HfSSe (P1), As_Se (site 1 of 5), on 1 of 10 sublattice sites by PET-OMat-S+D3(BJ) (machine-learned potential) => substitution energy 2.16 eV
BaAg2Bi2 (P-1), Pb substituting for Ag (6-fold site), 1 in 12 by HSE => substitution energy 0.56 eV
yttrium rhodium gallium silicide (YRh₂GaSi) (P4/nmm), Hf_Y, on 1 of 8 sublattice sites by r²SCAN+SOC (remark: doubtful: it includes the strain energy of another functional's geometry) => substitution energy 1.01 eV
Nb₃Ru intermetallic (Pm-3n), Ta_Nb, on 1 of 24 sublattice sites by GGA-PBEsol => substitution energy -0.09 eV